DFT results

1. GaMe3 adsorbed on diamond(100)-(2×1), with one H on each dimer atom, coverage 0.99 per nm², intact: r2SCAN+rVV10 shortest nonbonded Ga···H distance between adsorbate Ga and surface H 2.65 Å